Computed values

formula; symmetry; system; method; remark; result
hydroxylated (101) face of α-cristobalite SiO2 with 4.9 OH nm⁻² present as single silanols; -; "band of the bend of OH bonded to Si (mixed with the Si-O stretch of OH bonded to Si; motion of the slab's own bonds; the higher in wavenumber of 2 such; 4 modes per cell) at the reacting site before the step O-SiMe3* + WF6 → O-WF5* + SiMe3F (earlier: SiMe3(NMe2) binds at O-H and loses NMe2 as HNMe2), 1.6 nm² cell"; rev-vdW-DF2; not checked against measurements; absolute IR intensity A per cell (E-field perpendicular to the surface) 31 km/mol
SiF2N(CH3)2(ads) on Ti5Si3(0001) with Si/Ti termination; -; -; rev-vdW-DF2; the program warned about an electronic state; "shortest interfacial N–Ti bond, adsorbate N to surface Ti 2.30 Å; shortest interfacial Si–Ti bond, adsorbate Si to surface Ti 2.60 Å; shortest interfacial F–Ti bond, adsorbate F to surface Ti 2.32 Å; max. C-N bond length (adsorbate) 1.49 Å; internal N-Si bond length of the adsorbate 1.80 Å; max. Si-F bond length (adsorbate) 1.68 Å"
4H-SiC; -; complex formed by a Mg-for-Si substitution and an As-for-Si substitution, 4H polytype, charge -1, C1 symmetry, local vibrational mode: the 2nd highest of 5, mostly of atoms other than the defect's Mg, in a phonon gap; r2SCAN; the structure may be metastable in r2SCAN; "squared amplitude of the normalized mass-weighted eigenvector on a C atom 2.06 Å from the defect Mg 0.54; KE(defect Mg)/KE(mode) 0.08; squared amplitude of the normalized mass-weighted eigenvector on a C atom 2.07 Å from the defect Mg 0.07"
fluorinated (001)-oriented m-HfO2 slab with 7.6 bridge-bonded F atoms per nm²; -; Cl atom (bonded to Cl, and to Hf of the surface) of intact adsorbed Cl2, coverage 0.95 per nm²; HSE06 ΔSCF on r2SCAN+rVV10 geometries; "its lab check passed, but had no case like this; one of several forms of this termination; the surface is metastable, as it has a lower form; less sure, as electrons probably drifted into a level that the hole pulls down"; Cl 2p3/2 core-level binding energy (CLBE, from the surface's pre-adsorption vacuum level, aligned to one measured peak) 207.13 eV
C; Fd-3m; B on C's site next to O on C's site, charge 0, spin 1/2, about Cs symmetry, nucleus: C with 4 C at 1.48 to 1.55 Å, 1.48 Å from the atom with the most spin; HSE06; -; "¹³C hyperfine tensor eigenvalue with the smallest absolute value -26.0 MHz; intermediate-magnitude principal value of the ¹³C hyperfine tensor -28.5 MHz; principal ¹³C hyperfine coupling constant of largest magnitude -29.9 MHz; core polarisation term of the ¹³C isotropic HFCC 3.32 MHz"
amorphous In-Ga oxide (In:Ga = 2:1); -; "In atom (with a share of the trapped electrons; neighbours O at 2.10, 2.17, 2.27 and 2.37 Å; nearest metal In at 2.97 Å; 1.59 Å from the defect) at an O vacancy with one H 4.1 Å away (charge -1; as H on metal; the missing O was bonded to 1 In and 2 Ga; the metals nearest to the vacant site are In at 1.6 Å, In at 1.6 Å, In at 2.9 Å, In at 3.2 Å and Ga at 3.5 Å)"; HSE06 ΔSCF on r2SCAN geometries; "not checked against measurements; a learned potential made the glass; metals trap two of the electrons, and in HSE06 such forms are almost never as stable as charge +1; without the cell's charged background, about 0.2 eV higher per unit of positive charge"; In 3d core-level binding energy shift relative to the In average in the defect-free film -0.32 eV
hydroxylated α-Al2O3(0001), with 15.3 bridging OH per nm²; -; "Zr atom (in Cl2Zr; bonded to 2 Cl, and to 3 O of the surface) of the adsorbed product of the step O-H* + O-ZrCl3* → (O)2ZrCl2* + HCl (earlier: ZrCl4 binds at O-H and loses Cl as HCl), coverage 0.73 per nm²"; PBEsol ΔSCF on r2SCAN+rVV10 geometries; "its lab check passed, but had no case like this; its calibration, in a metal, may not carry over; the product may have lower forms; less sure for a transition metal in a compound"; Zr 3d5/2 core-level binding energy (CLBE, from the surface's pre-adsorption vacuum level, aligned to one measured peak) 185.55 eV
Rh; Fm-3m; substitutional Y; r2SCAN; -; "Bader charge on Y 1.58 e; μ(Y) 0 μ_B; relaxation volume 9.6 Å^3; nearest Y–Rh separation 2.76 Å"
added Zn atom in a-Zr2Al2O7; -; Fermi level at mid-gap; HSE06 on r2SCAN geometries; "not checked against measurements; a learned potential made the glass"; thermodynamically stable charge state 2 e
cubic In2O3; -; complex formed by a Ga-for-In substitution and a C-for-O substitution, charge +2, C1 symmetry; HSE06 at r2SCAN's lattice; -; mean C–O distance (defect C to 2 O neighbours) 1.267 Å
amorphous form of Ga2O3; -; "O atom (bonded to 3 Ga; 3.91 Å from the defect) at an O vacancy (charge +2; the missing O was bonded to 3 Ga; nearest metals Ga at 1.9 Å, Ga at 2.2 Å, Ga at 2.9 Å, Ga at 3.0 Å and Ga at 3.2 Å)"; r2SCAN; "not checked against measurements; a learned potential made the glass; includes a lasting rearrangement of the glass; without the cell's charged background, about 0.2 eV higher per unit of positive charge; with the core hole its sign may differ"; "initial-state contribution to the O 1s binding energy shift from the average over O atoms in the defect-free film 0.25 eV; initial-state O 1s core-level binding energy shift relative to the same atom in the defect-free structure 0.34 eV"
non-crystalline In–Ga–Zn oxide with [In]:[Ga]:[Zn] = 3:1:1; -; "Zn atom (bonded to 4 O; 2.90 Å from the defect) at an O vacancy (charge +2; the missing O was bonded to 3 In and 1 Zn; nearest metals In at 2.2 Å, In at 2.4 Å, Zn at 2.7 Å, In at 2.7 Å and Zn at 2.9 Å)"; r2SCAN; "not checked against measurements; a learned potential made the glass; without the cell's charged background, about 0.2 eV higher per unit of positive charge; with the core hole its sign may differ"; "initial-state contribution to the Zn 1s binding energy shift from the average over Zn atoms in the defect-free film 0.19 eV; initial-state Zn 1s core-level binding energy shift relative to the same atom in the defect-free structure 0.05 eV"
zinc-blende SiGe; F-43m; P on Ge's site next to Sb on Si's site, an ordered alloy, charge +1, spin 1/2, about C3v symmetry, nucleus: Sb with 3 Ge at 2.61 Å and 1 P at 2.76 Å, part of the defect, 2.76 Å from the atom with the most spin; DD-PBE0 on HSE06 geometries; -; "C_Q(¹²¹Sb) -145 MHz; local spin population from Voronoi analysis 0.202 electrons"
rock-salt MgO; -; C-for-O substitution, net spin 2 μB at charge +2 and 3 μB at charge +1; HISS; "one charge is never the lowest (negative U); a lower electronic state was found; one vibration describes it poorly; from an extrapolated curve; such values missed their lab check"; Huang–Rhys factor on the q = +2 potential energy surface, starting from the q = +1 structure 27
TiTaN2; I41/amd; interstitial F, another low site, F next to 2 Ti and 1 Ta and 4 N, host N displaced off the lattice sites, 0.78 Å from the nearest ideal N site; r2SCAN; the real crystal is probably full of vacancies, unlike this ideal one; "Bader charge on F -0.83 e; V_Bader(F) 8.6 Å^3"
IrF6* + B* → IrF5* + BF* on Ir(111) predosed to 21.3 B per nm²; -; 1.03 nm² cell; r2SCAN+rVV10//rev-vdW-DF2; "the same calculation in rev-vdW-DF2 missed its lab check on clean surfaces' barriers; the surface itself rearranges; the search may have missed a lower arrangement of the layer; the clean surface's value is doubtful; the barrier may be too low, as DFT didn't follow the whole path; only an estimate, as no saddle converged; it binds differently on the clean surface"; difference in gas-referenced transition-state energy between the covered and clean surfaces (covered − clean) -1.11 eV
an In dangling bond (backed by two As and one O) near the interface of HfO2 on In-terminated InAs(001); -; 0.3 Å into the InAs from interface 1, the upper cation-terminated (001) face of InAs against HfO2, total charge 0, reaction: among the atoms of In• + HF, a step that breaks As-In and F-H and forms As-H; RPBE; "one path at one site in one model; not checked against measurements"; E_FS − E_IS -0.29 eV
amorphous InZnO_x (In/Zn = 1/5); -; "Zn atom (neighbours O at 1.91, 1.95 and 1.99 Å; H at 1.71 Å; nearest metal Zn at 2.82 Å; 1.71 Å from the defect) at an O vacancy holding two H (charge 0; as two H on metals; the missing O was bonded to 4 Zn; nearest metals Zn at 1.7 Å, Zn at 2.0 Å, Zn at 2.1 Å, Zn at 2.6 Å and In at 3.1 Å)"; r2SCAN; "such values missed their lab check; a learned potential made the glass"; "⁶⁷Zn C_Q 19.6 MHz; asymmetry parameter η of the electric field gradient tensor 0.60"
As DB (AsGaIn back-bonded) near Al2O3/In0.5Ga0.5As(001) with As termination; -; 1.3 Å into the In0.5Ga0.5As from interface 1, the upper As-terminated (001) face of In0.5Ga0.5As against Al2O3, total charge 0, reaction: As-H → bare As + H on a nearby anion; r2SCAN; "one path at one site in one model; not checked against measurements"; barrier for the forward reaction 1.79 eV
Ca+Ta co-substituted ZrO2 with the tetragonal P42/nmc structure (cation-site fractions: 6.25% Ca, 12.5% Ta); -; stress-free, one quasi-random Zr26Ta4Ca2O64 cell; r2SCAN+rVV10; -; "average AIM (Bader) charge of Ta 3.02 e; average AIM (Bader) charge of Zr 2.70 e; average AIM (Bader) charge of Ca 1.59 e; average AIM (Bader) charge of O -1.33 e"
layered hexagonal (held flat) ZnO with Ca on 8.33% of the cation sites; -; clamped to the wurtzite phase's (0001) plane at 0% biaxial strain, one quasi-random Zn44Ca4O48 cell; r2SCAN+rVV10; not checked against measurements; "lattice parameter a 3.271 Å; c-axis lattice parameter 4.855 Å"
H-covered Si(110) with one adatom bound to each topmost Si; -; etch step Cl2(g) → Cl (on the site's neighbour Si) + Cl (on the site's own Si), with the surface's Si-Si parted (the first reaction of Cl2 near the Si-Si back bond of (*Si)(*SiH)2SiH), 1.25 nm² cell; transition-state theory on HSE06-D3(BJ)//r2SCAN+rVV10 with a CCSD(T) cluster correction; "r2SCAN+rVV10 missed its lab check on barriers; another bond may react more easily"; "common logarithm of the rate in s⁻¹ per empty site for crossing the barrier from the gas at 1 Torr and 25 °C -13.5; common logarithm of the rate in s⁻¹ per empty site for crossing the barrier from the gas at 1 Torr and 250 °C -6.5; common logarithm of the rate in s⁻¹ per empty site for crossing the barrier from the gas at 1 Torr and 600 °C -2.6; log10(k/s⁻¹) for barrier crossing from the adsorbed state at 25 °C -5.8; log10(k/s⁻¹) for barrier crossing from the adsorbed state at 250 °C 2.0"
CuAl2; I4/mcm; Sb-for-Cu substitution, rich limits set by the pure elements or spontaneous vacancies, ignoring other compounds; RPBE on r2SCAN geometries; not checked against measurements; "dissolution energy of Sb from bulk Sb (Cu-rich) 2.09 eV; dissolution energy of Sb from bulk Sb (Al-rich) 1.63 eV"
anosovite-type Ta3N5; -; F interstitial; r2SCAN with HSE06 band edges; "a lower state may be missing; the guest may have taken a host atom's site; a further charge may be stable"; highest stable defect charge state 5 e
hydrogenated amorphous silicon carbide (a-SiC:H, 42 at.% H, Si40C44H60 cell); -; reaction Si-C + H2S → Si-SH + H-C of one molecule with one Si-C bond, at one 1.9 Å bond picked as typical, with the attacked Si bonded to 4 C, and the leaving C to 2 H and 2 Si at angles of 106°, 108° and 109° to the bond; r2SCAN+rVV10; "barely checked against measurements; the glass is a bond-switching model; other bonds change too; probably about 0.2 eV too low, to judge by coupled cluster on molecules; the highest of 2 saddles"; "E(TS) − E(free molecule) − E(empty glass) 3.53 eV; energy barrier relative to the most stable pre-reaction complex at the bond 3.06 eV"
Si-N bond-breaking reaction in wet etching of silicon nitride by aqueous F⁻ (cluster model SiF3-NHSi(OH)3); -; 3 further explicit waters, etchant at 1 mol/L, associative path; r2SCAN-D4/SMD//B3LYP-D4; "this method missed its lab check; the change with temperature is unreliable; ωB97M-V's Si-N barriers are far below those from measured etch rates"; base-10 logarithm of the per-bond Eyring rate in s⁻¹ at 80 °C and an etchant concentration of 1 mol L⁻¹ 7.3
MgZnO2 (Pmc21) with Ce replacing 6.25% of the Zn atoms, i.e. 1.3×10²¹ Ce atoms per cm³; -; ordered alloy, periodic array of neutral dopants, at the undoped r2SCAN lattice, no spin-orbit coupling; HSE06 on r2SCAN geometries; this method missed its lab check; "calculated band gap change of the undoped host at the same electron concentration in a jellium background -0.164 eV; optical band gap widening (undoped host, same electron concentration, jellium background) 0.994 eV; electron optical effective mass (undoped host, same electron concentration, jellium background) 0.473 m₀; Drude plasma frequency of the pristine host with the same electron concentration and a uniform compensating background 1.96 eV"
clean GaN(10-10) slab; -; "surface Ga atom (bonded to 3 N, and to C of the adsorbate; 0.1 Å above the adsorbate-free surface's top heavy atom; one of 2 alike) beside reacted AlMe3 (split into CH3Al (on Ga and N) and 2 × CH3 (on Ga)), coverage 1.01 per nm²"; HSE06 ΔSCF on r2SCAN+rVV10 geometries; "its lab check passed, but had no case like this; its calibration, in a metal, may not carry over; other products may be lower"; Ga 2p3/2 core-level binding energy (CLBE, from the surface's pre-adsorption vacuum level, aligned to one measured peak) 1121.54 eV
isolated Co adatom on Cu(111) with 25% Cr in the top layer; -; -; PBEsol; "functionals disagree on its spin; the added element's arrangement is assumed"; "shortest interatomic distance to Cu at the top of the lowest hopping barrier 2.27 Å; z_TS − z_top(clean) for the lowest-barrier hop 1.54 Å; net Bader charge at the saddle point of the lowest-energy hopping path 0.04 e; absolute Hirshfeld spin moment of the adatom at the saddle point of the easiest hop 1.78 μ_B"
wurtzite ZnO; -; complex formed by a S-for-O substitution and a Cu-for-Zn substitution, charge +1, spin 1, about Cs symmetry, nucleus: O with 4 Zn at 1.95 to 1.98 Å, 5.34 Å from the atom with the most spin, mean of 2 alike; r2SCAN on HSE06 geometries; "another electronic state than HSE06's; in a test radical the isotropic part was over 25% off the all-electron value"; "¹⁷O hyperfine coupling (A_xx + A_yy + A_zz)/3 -3.27 MHz; ¹⁷O anisotropic hfi parameter (A∥ − a)/2 -1.97 MHz"
H-covered Si(001)-2×1, strained by −3.0% in its plane; -; neutral Al atom on Si's site, 2.22 nm² cell; HSE06-D3(BJ)//r2SCAN+rVV10; its k-points omit Γ, so the gap may be too wide; "calculated gap of the thin slab with its surface states (with Al in the top atomic layer, without that site's H) 1.53 eV; highest occupied level of the slab (with Al in the top atomic layer, without that site's H, relative to vacuum) -5.02 eV; lowest unoccupied level of the slab (with Al in the top atomic layer, without that site's H, relative to vacuum) -3.50 eV"
V_Ga near the interface of pseudomorphic Al0.5Ga0.5N on GaN(0001); -; 3.6 Å into the GaN from interface 1, the Ga face, (0001), of GaN against Al0.5Ga0.5N, at a site bonded to 4 N; TASK; "one site in one model; the same calculation in HSE06 missed its lab check"; "0/-1 CTL relative to the GaN VBM 0.87 eV; -1/-2 CTL relative to the GaN VBM 1.31 eV; -2/-3 CTL relative to the GaN VBM 1.73 eV"